Simulation summary

the gas-phase dissociative ionization e⁻ + SiHMeCl2 → SiHMeCl⁺ + Cl + 2 e⁻ was studied in CCSD(T)//ωB97X-D3(BJ) (remark: not checked against measurements), where its thermodynamic threshold energy at 0 K equals 12.07 eV.

Within CCSD(T)//ωB97X-D3(BJ), dissociative ionization of gas-phase AlHFCl by electron impact to give AlHCl⁺ + F + 2e⁻ (remark: not checked against measurements) is found to have a thermodynamic threshold energy at 0 K of 14.20 eV.

Within PBE0-D3(BJ)//ωB97X-D3(BJ), the gas-phase dissociative ionization e⁻ + Sn(O)Me → SnO + CH3⁺ + 2 e⁻ (remark: not checked against measurements) is found to have a thermodynamic threshold energy at 0 K of 10.72 eV.

Within B2GP-PLYP-D3(BJ)//ωB97X-D3(BJ), dissociative electron capture by gaseous RhH(CO)2 to give Rh(CO)2 + H⁻ (remark: not checked against measurements) is found to have a thermodynamic threshold energy at 0 K of 2.32 eV.

electron-impact cracking of ZrF4(OH2) gas to ZrF4⁺ + H2O + 2e⁻ was studied in ωB97M-V//ωB97X-D3(BJ) (remark: not checked against measurements), where its thermodynamic threshold energy at 0 K equals 14.51 eV.

Within PBE0-D3(BJ)//ωB97X-D3(BJ), the gas-phase dissociative electron attachment e⁻ + HfCp2H2 → HfCpH2 + Cp⁻ (remark: not checked against measurements) is found to have a thermodynamic threshold energy at 0 K of 3.08 eV.

Within ωB97M-V//ωB97X-D3(BJ), the GeI3⁻ + F dissociation channel of electron attachment to an isolated GeFI3 molecule (remark: not checked against measurements) is found to have a thermodynamic threshold energy at 0 K of 0.96 eV.

Cl⁺ fragment ion production via e⁻ + CoCl2(NH3) → CoCl(NH3) + Cl⁺ + 2e⁻ in the gas phase was studied in ωB97M-V//ωB97X-D3(BJ) (remark: not checked against measurements), where its thermodynamic threshold energy at 0 K equals 16.60 eV.